Calculated properties

crystal  case  functional  remark  result
Ge(110), with one H on each top Ge atom  etch step (*Ge)(*GeH)2GeF + HCl(g) → (*GeH)2GeClF + *GeH (HCl breaking the Ge-Ge back bond), 1.36 nm² cell  transition-state theory on HSE06-D3(BJ)//r2SCAN+rVV10  r2SCAN+rVV10 missed its lab check on barriers  log base 10 of the number of barrier crossings per second per open site from the gas at 25 °C and 1 Torr -22.8; log base 10 of the number of barrier crossings per second per open site from the gas at 250 °C and 1 Torr -11.6; log base 10 of the number of barrier crossings per second per open site from the gas at 600 °C and 1 Torr -5.5; log10 of the elementary-step rate constant in s⁻¹ from the adsorbed state at T = 25 °C -18.6; log10 of the elementary-step rate constant in s⁻¹ from the adsorbed state at T = 250 °C -5.3; log10 of the elementary-step rate constant in s⁻¹ from the adsorbed state at T = 600 °C 1.8
hydroxylated rutile SnO2(110), with 4.7 terminal OH and 4.7 bridging OH per nm²  reaction O-Sn(tBu)(NMe2)2* + H2O → O-Sn(tBu)(NMe2)(OH)* + HNMe2 (co-reactant's ligand exchange; following O-H* + Sn(tBu)(NMe2)3 → O-Sn(tBu)(NMe2)2* + HNMe2; the grafted Sn is bonded to one O of the surface), 1.29 nm² cell  transition-state theory on HSE06-D3(BJ)//r2SCAN+rVV10  r2SCAN+rVV10 missed its lab check on barriers; a lower path may exist; sensitive to the slab's thickness  decadic logarithm of the rate per available site in 1/s, from the gas phase over the barrier, at 1 Torr and 100 °C 2.3; decadic logarithm of the rate per available site in 1/s, from the gas phase over the barrier, at 1 Torr and 200 °C 2.3; decadic logarithm of the rate per available site in 1/s, from the gas phase over the barrier, at 1 Torr and 300 °C 2.2; decadic logarithm of the rate per available site in 1/s, from the gas phase over the barrier, at 1 Torr and 400 °C 2.3; log10 k_ads→TS (k in s⁻¹) at 100 °C 5.9; log10 k_ads→TS (k in s⁻¹) at 200 °C 7.5
α-quartz SiO2(0001) with 9.7 F per nm²  etch step (*O)SiF3 + CF4(g) → *OCF3 + SiF4(g) (CF4 breaking the last Si-O back bond; once the site has reacted with 1 HF), 1.44 nm² cell  transition-state theory on r2SCAN+rVV10  this method missed its lab check on barriers  log base 10 of the number of barrier crossings per second per open site from the gas at 25 °C and 1 Torr -66.5; log base 10 of the number of barrier crossings per second per open site from the gas at 250 °C and 1 Torr -37.7; log base 10 of the number of barrier crossings per second per open site from the gas at 600 °C and 1 Torr -22.2; log10 of the elementary-step rate constant in s⁻¹ from the adsorbed state at T = 25 °C -59.8; log10 of the elementary-step rate constant in s⁻¹ from the adsorbed state at T = 250 °C -29.9
β-Si₃N₄(0001) with respective NH₂ and NH surface densities of 6.0 and 6.0 nm⁻²  reaction N-H* + GeF4 → N-GeF3* + HF (first ligand exchange), 1.50 nm² cell  transition-state theory on HSE06-D3(BJ)//r2SCAN+rVV10 with a CCSD(T) cluster correction  r2SCAN+rVV10 missed its lab check on barriers  decadic logarithm of the rate of passage over the barrier (s⁻¹ per empty site) starting from gas at 1 Torr and 300 °C 4.1; decadic logarithm of the rate of passage over the barrier (s⁻¹ per empty site) starting from gas at 1 Torr and 400 °C 3.7; log10 surface reaction rate constant (s⁻¹, from the adsorbed state, 100 °C) 0.9; log10 surface reaction rate constant (s⁻¹, from the adsorbed state, 200 °C) 3.5; log10 surface reaction rate constant (s⁻¹, from the adsorbed state, 300 °C) 5.2; log10 surface reaction rate constant (s⁻¹, from the adsorbed state, 400 °C) 6.4
otherwise H-covered 3C-SiC(001)-2×1  reaction GeH4(g) → GeH3* + H* (dissociative adsorption) at the two atoms of one dimer (bare Si and bare Si), 1.52 nm² cell  transition-state theory on RPBE//r2SCAN+rVV10  r2SCAN+rVV10 missed its lab check on barriers  decadic logarithm of the rate per available site in 1/s, from the gas phase over the barrier, at 1 Torr and 1100 °C 1.7; decadic logarithm of the rate per available site in 1/s, from the gas phase over the barrier, at 1 Torr and 1350 °C 2.0; decadic logarithm of the rate per available site in 1/s, from the gas phase over the barrier, at 1 Torr and 1600 °C 2.2
H/Si(111) at a coverage of one H on every top-layer Si atom  etch step H2O2(g) → H2O (near the surface, with no covalent bond to it) + O (on a further Si), with the surface's Si-Si parted, and Si-H formed (the first reaction of H2O2 near the Si-Si back bond of (*Si)3Si(OH)), 1.15 nm² cell  transition-state theory on RPBE//r2SCAN+rVV10  r2SCAN+rVV10 missed its lab check on barriers; another bond may react more easily  log base 10 of the number of barrier crossings per second per open site from the gas at 25 °C and 1 Torr -10.3; log base 10 of the number of barrier crossings per second per open site from the gas at 250 °C and 1 Torr -5.2; log base 10 of the number of barrier crossings per second per open site from the gas at 600 °C and 1 Torr -2.2
hydroxylated Al₂O₃(0001) of the α phase, with 15.3 bridging OH groups per nm²  reaction O-Al(OMe)2* + H2O → O-Al(OH)(OMe)* + MeOH (co-reactant's ligand exchange; following O-H* + Al(OMe)3 → O-Al(OMe)2* + MeOH; the grafted Al is bonded to one O and two OH of the surface), 1.37 nm² cell  transition-state theory on RPBE//r2SCAN+rVV10  r2SCAN+rVV10 missed its lab check on barriers  decadic logarithm of the rate of passage over the barrier (s⁻¹ per empty site) starting from gas at 1 Torr and 100 °C -1.5; decadic logarithm of the rate of passage over the barrier (s⁻¹ per empty site) starting from gas at 1 Torr and 200 °C -0.8; decadic logarithm of the rate of passage over the barrier (s⁻¹ per empty site) starting from gas at 1 Torr and 300 °C -0.3; decadic logarithm of the rate of passage over the barrier (s⁻¹ per empty site) starting from gas at 1 Torr and 400 °C 0.1
clean GaSb(110) surface  etch step *Ga + *SbH2 + HF(g) → *Ga-F + SbH3(g) (HF turning SbH2 into SbH3; once the site has reacted with 2 HF), 1.58 nm² cell  transition-state theory on rev-vdW-DF2//r2SCAN+rVV10  not checked against measurements; a higher saddle may lie on the way; the products lie above the transition state; the reference surface relaxed to a lower form  log10 of the rate in s⁻¹ at which a free site reacts over the barrier with the gas at 1 Torr, 25 °C -2.7; log10 of the rate in s⁻¹ at which a free site reacts over the barrier with the gas at 1 Torr, 250 °C -0.6; log10 of the rate in s⁻¹ at which a free site reacts over the barrier with the gas at 1 Torr, 600 °C 0.6; log10 k_ads→TS (s⁻¹) at 25 °C, adsorbed state as reactant 0.1; log10 k_ads→TS (s⁻¹) at 250 °C, adsorbed state as reactant 5.1; log10 k_ads→TS (s⁻¹) at 600 °C, adsorbed state as reactant 7.9
adsorbate-free GaAs(001) with the c(4×4)α structure  reaction Si2H6(g) → SiH3* + SiH3* (dissociative adsorption; SiH3 goes to the Ga atom and SiH3 to the As atom) at the two atoms of one dimer (bare Ga and bare As), the dimer is the middle one of its block, 1.28 nm² cell  transition-state theory on RPBE//r2SCAN+rVV10  r2SCAN+rVV10 missed its lab check on barriers  decadic logarithm of the rate per available site in 1/s, from the gas phase over the barrier, at 1 Torr and 400 °C -8.6; decadic logarithm of the rate per available site in 1/s, from the gas phase over the barrier, at 1 Torr and 550 °C -6.6; decadic logarithm of the rate per available site in 1/s, from the gas phase over the barrier, at 1 Torr and 700 °C -5.2
otherwise H-covered diamond(001)-2×1  reaction C2H2(g) → C2H2* (addition to dangling bonds; one C atom bonds to the bare site) at a bare C atom, a neighbouring C bears H, 1.01 nm² cell  transition-state theory on rev-vdW-DF2//r2SCAN+rVV10  r2SCAN+rVV10 missed its lab check on barriers  decadic logarithm of the rate per available site in 1/s, from the gas phase over the barrier, at 1 Torr and 700 °C 3.4; decadic logarithm of the rate per available site in 1/s, from the gas phase over the barrier, at 1 Torr and 900 °C 3.5; decadic logarithm of the rate per available site in 1/s, from the gas phase over the barrier, at 1 Torr and 1100 °C 3.5
otherwise clean InAs(110)  reaction H2(g) + Cl* → H* + HCl(g) (exchange with a surface group; the molecule's H atom bonds to the surface group's Cl atom, and the rest of the molecule stays on the surface) at a surface In atom, a neighbouring As bears H, 1.57 nm² cell  transition-state theory on ωB97M-V//r2SCAN+rVV10  not checked against measurements; a lower path may exist  decadic logarithm of the rate per available site in 1/s, from the gas phase over the barrier, at 1 Torr and 400 °C -9.5; decadic logarithm of the rate per available site in 1/s, from the gas phase over the barrier, at 1 Torr and 550 °C -7.0; decadic logarithm of the rate per available site in 1/s, from the gas phase over the barrier, at 1 Torr and 700 °C -5.3
otherwise clean InP(111)A 2×2 surface  reaction AsH3(g) + CH3* → AsH2* + CH4(g) (exchange with a surface group; the molecule's H atom bonds to the surface group's C atom, and the rest of the molecule stays on the surface) at a surface In atom, a neighbouring P bears H, 1.80 nm² cell  transition-state theory on ωB97M-V//r2SCAN+rVV10  not checked against measurements  decadic logarithm of the rate per available site in 1/s, from the gas phase over the barrier, at 1 Torr and 400 °C -2.7; decadic logarithm of the rate per available site in 1/s, from the gas phase over the barrier, at 1 Torr and 550 °C -1.8; decadic logarithm of the rate per available site in 1/s, from the gas phase over the barrier, at 1 Torr and 700 °C -1.2; log10 k_ads→TS (k in s⁻¹) at 400 °C 3.9; log10 k_ads→TS (k in s⁻¹) at 550 °C 5.2; log10 k_ads→TS (k in s⁻¹) at 700 °C 6.2